DFT results

When GeSc2S4 (Fmmm) is calculated with DFT (PBEsol) (remark: doubtful: it relaxed to a cell whose proportions differ from the given one's by over 8%), the volume is 19.4 Å³/atom.